{"compound": "SrAg2Sn2", "space_group": "I4/mmm", "method": "DFT-r2SCAN", "field gradient Vzz (Sr) [×10²¹ V/m²]": 3.06, "field gradient's asymmetry (Sr)": 0.00, "quadrupole coupling size (Sr) [MHz]": 22.6, "highest NQR line (Sr) [MHz]": 3.76, "field gradient Vzz (Ag) [×10²¹ V/m²]": -3.61, "field gradient's asymmetry (Ag)": 0.00}
{"compound": "Ce8CoS17", "space_group": "C2/m", "method": "DFT-r2SCAN", "nearest neighbours (Co–S) [Å]": 2.25, "nearest neighbours (Ce–S) [Å]": 2.75}
{"compound": "Ba3Er2Cu2PtO10", "space_group": "C2/m", "method": "DFT-r2SCAN", "net moment without 4f moments [μB per formula unit]": 0.00}
{"compound": "C9H10BrNO", "space_group": "Cc", "method": "r2SCAN+rVV10 shifted to the HSE06 gap", "refractive index at 589 nm (perpendicular to the ab plane)": 1.59, "refractive index at 589 nm (along b)": 1.76, "refractive index at 589 nm (along a)": 2.11}